DFT results

When SiO2 of zeolite framework type ATO at a temperature of 313 K and a pressure of 3.4 bar (10% CF4/N2 feed gas) is calculated with PBE-D4, the selectivity is 23.4.